DFT results

## rhombohedral MgSc4Se8Y (R3m, rhombohedral), Se-site Cl (Cl_Se) (next to 1 Mg and 3 Sc), 1 in 16
LDA results
remark: doubtful: it includes the strain energy of another functional's geometry
energy of substitution: -0.10 eV

## orthorhombic ordered Cd0.5Zn0.5S0.75Se0.25 (Fmm2, orthorhombic), neutral S vacancy defect (Vac_S) (site 2 of 2), 32-atom cell, from the pure elements
PET-MAD-S 1.6 (machine-learned potential) results
energy of formation: 3.18 eV

## tetragonal AgCd2GaS4(100) surface (I-42m, tetragonal), 8.6 Å film
HSE06 results
surface energy: 0.63 J m-2

## Ni6AgCu (P-1)
PBEsol+DMFT results
maximum dynamically screened moment of a d shell in the paramagnetic state: 0.370 μ_B
largest instantaneous d-shell moment m_inst: 1.024 μ_B
QP mass enhancement: 2.500